orthorhombic Nb2TaW3 (Cmm2, #35) by r²SCAN => electron-phonon coupling strength λ 0.615, electron MFP at 300 K 7.464 nm
orthorhombic Ca2IrSi (Amm2, #38) by r²SCAN => electron-phonon coupling strength λ 0.344, electron MFP at 300 K 8.238 nm
orthorhombic Ni2PtTi (Cmcm, #63) by GGA-PBEsol (remark: doubtful) => electron-phonon coupling strength λ 0.166, electron MFP at 300 K 46.67 nm
orthorhombic NiSbTe (Pmn21, #31) by r²SCAN => electron-phonon coupling strength λ 0.319, electron MFP at 300 K 8.382 nm